Co2TaTe2 in Pnma; r²SCAN+rVV10; net spin moment: 0.00 Bohr magnetons per atom
AuCd$_{2}$ in Fm-3m; DFT-r2SCAN; net spin moment: 0.00 Bohr magnetons per atom
Cu$_{3}$TaTe$_{3}$S in R3m; r²SCAN+rVV10; net spin moment: 0.00 Bohr magnetons per atom
kesterite CZGS; r²SCAN+rVV10; net spin moment: 0.00 Bohr magnetons per atom